Computed values

Q: What does GGA-PBE give for Hf2ZrC3 (Immm)?
A: The N(E) within ~0.2 eV of EF is 0.142 states/eV per atom.

Q: What does GGA-PBE give for Li3Cu (Pm-3m, No. 221) (remark: without LO-TO splitting)?
A: The highest optical phonon frequency at Γ is 419 cm^-1.

Task: estimate the GGA-PBE result for Zn2SbBr (R-3m, No. 166).
Answer: N(E) within ~0.2 eV of EF 0.285 states/eV per atom and mean magnitude of the group velocity on the Fermi surface 7.756 10⁵ m/s

Q: What does GGA-PBE give for Ni21B6Ge2 (Fm-3m)?
A: The maximum local spin moment is 0.110 Bohr magnetons.

Task: estimate the HSE result for Pb2HgS3 (P-3m1).
Answer: calculated E_gap 0.61 eV

Q: What does r²SCAN give for Co2Pt3Si10 (I4/mmm, No. 139) (at 1.5 GPa)?
A: The atomic volume is 14.3 Å3/atom.

Q: What does rev-vdW-DF2 give for Mg4ZrSnO8 (P2/m, No. 10) (+4.5% biaxial strain in the (001) plane)?
A: The calculated smallest valence-to-conduction band gap at the same k-point is 2.995 eV.

Q: What does GGA-PBE give for HfZrCoP (P21/m, No. 11) (-1.5% uniaxial strain along [100])?
A: The unit-cell parameter a is 5.151 Å, the lattice parameter b is 3.639 Å, the cell length c is 7.392 Å, the density ρ is 9.145 g/cm³, the mean NN distance is 2.484 Å and the shortest bond length from Zr to its first coordination sphere is 2.658 Å.

Q: What does GGA-PBE give for LuNbO4 (lutetium orthoniobate) (P21, No. 4) (remark: doubtful)?
A: The direction-averaged hole mass mh (harmonic mean) is 2.239 m₀.

Task: estimate the GGA-PBEsol result for ordered Cd0.5Zn0.5S (R3m, No. 160).
Answer: lowest optical phonon frequency at Γ (imaginary shown as negative) 53.10 cm^-1

Q: What does GGA-PBEsol give for a two-dimensional structure of NbS2 (niobium disulphide) (on the lattice of MoS2)?
A: The mean NN distance is 2.427 Å, the vertical height h between the lowest and highest atoms is 3.227 Å and the average distance from the Nb site to its 6 nearest neighbors is 2.427 Å.

Task: estimate the EAM (force field) result for PdAu3 (I4/mmm, No. 139) (-0.75% uniaxial strain along [001]).
Answer: atomic volume 16.4 Å3/atom

Task: estimate the GGA-PBE result for TiCoPtAl (Pmmm).
Answer: N(E) within ~0.2 eV of EF 0.739 states/eV per atom, mean magnitude of the group velocity on the Fermi surface 3.091 10⁵ m/s, spin polarisation of the electronic states near the Fermi level 27.32 % and maximum local spin moment 0.928 Bohr magnetons

Task: estimate the GGA-PBE result for MnP-type nickel monogermanide (+3.38% shear strain between [001] and [010]).
Answer: mean NN distance 2.356 Å, shortest bond length from Ni to its first coordination sphere 2.356 Å and distance from Ni to its farthest first-shell neighbor 2.887 Å

Task: estimate the r2SCAN+D3(BJ) result for TlGaSeTe (P-3m1).
Answer: N(E) within ~0.2 eV of EF 0.052 states/eV per atom

Q: What does GGA-PBE give for Ru4Co (R-3m, No. 166) (-2.4% biaxial strain in the (0001) plane)?
A: The atomic volume is 12.9 Å3/atom.

Q: What does GGA-PBEsol give for Sc6BN7 (C2/m, No. 12)?
A: The atomic volume is 10.5 Å3/atom.

Task: estimate the PET-MAD-S 1.6 (machine-learned potential) result for Zn5S3Se2 (Cm) (+1% uniaxial strain along [001]).
Answer: atomic volume 20.9 Å3/atom

Q: What does r²SCAN give for a sheet of GeBiGaSe4 (on the lattice of GeBiSbSe4)?
A: The E_vac − E_CBM is 5.15 eV.

Task: estimate the GGA-PBEsol result for NaLaTi2O6 (sodium lanthanum titanate) (P4/mmm, No. 123) (+2.4% uniaxial strain along [010]).
Answer: total energy per atom referenced to zero strain 4.931 meV per atom and σ (uniaxial, tension positive) 5.770 GPa

Task: estimate the MS2 result for cubic perovskite caesium cadmium fluoride (Pm-3m, No. 221).
Answer: ΔHf -2.45 eV/atom

Q: What does rigid-ion Morse (force field) give for ordered Mg0.5Zn0.5O (P3m1, No. 156) (+1.5% uniaxial strain along [11-20])?
A: The total energy per atom referenced to zero strain is 0.721 meV per atom and the σ (uniaxial, tension positive) is 1.270 GPa.

Q: What does MACE-MPA-0 (machine-learned potential) give for Zn6S5Te (P3m1, No. 156)?
A: The lowest optical phonon frequency at Γ (imaginary shown as negative) is 31.25 cm^-1.

Q: What does GGA-PBEsol give for TiMoN2 (C2/m, No. 12) (+1.6% biaxial strain in the (100) plane)?
A: The atomic volume is 9.8 Å3/atom.